DFT results

| crystal | space group | case | theory | remark | result |
|---|---|---|---|---|---|
| Au4MoO4 | P21/c | - | DFT-r2SCAN | - | crystallographic density Dx 11.85 g/cm³; energy above the convex hull of competing phases 42 meV/atom; crystal binding energy relative to isolated atoms 4.31 eV atom⁻¹; total DOS at the Fermi energy 0.22 per eV per atom |
| Ti2Ni3As4 | C2/m | - | r²SCAN+rVV10 | - | total magnetic moment per atom 0.00 μB per atom |
| CuMgCrTe3 | P-31m | - | r²SCAN+rVV10 | - | total magnetic moment per atom 0.00 μB per atom |
| Cr2Mn3 | I4/mmm | - | r²SCAN+rVV10 | the magnetic order is undecided | total magnetic moment per atom 0.86 μB per atom |
| Ba2CuO2(BO3) | C2/m | - | DFT-r2SCAN | - | volume 16.2 Å^3/atom |
| TiV2O6 | P4_12_12 | - | r²SCAN+U | - | calculated energy gap 0.70 eV |
| MoNi3As3 | P6_3mc | - | r²SCAN+rVV10 | - | total magnetic moment per atom 0.00 μB per atom |
| Mn4Pd(001) surface | I4/m | - | DFT-r2SCAN | - | WF 3.85 eV |
| Sr3Ca2O5 | C2/m | - | DFT-r2SCAN | - | total magnetic moment per atom 0.00 μB per atom |
| MgCu4Sb | F-43m | - | DFT-r2SCAN | - | volume 14.6 Å^3/atom |
| Ni9N | Cmmm | - | DFT-r2SCAN | - | E_form 0.05 eV atom⁻¹ |
| Fe4SI6 | C2 | - | r²SCAN+U+rVV10 | - | incompressibility 20 GPa |
| Pt2SnVSe6 | Pnnm | - | r²SCAN+rVV10 | - | E_form -0.56 eV atom⁻¹ |
| Mo25Te8 | I4/m | non-spin-polarized | r²SCAN+rVV10 | - | crystallographic density Dx 8.78 g/cm³; crystal binding energy relative to isolated atoms 5.09 eV atom⁻¹; total DOS at the Fermi energy 0.721 per eV per atom |
| Mg2Ni2H | Cmce | - | DFT-r2SCAN | - | total magnetic moment per atom 0.00 μB per atom |
| Ta2Ni4Ir3Se | I-4m2 | - | r²SCAN+rVV10 | - | crystallographic density Dx 14.41 g/cm³; energy above the convex hull of competing phases 26 meV/atom; crystal binding energy relative to isolated atoms 6.68 eV atom⁻¹; total DOS at the Fermi energy 0.33 per eV per atom |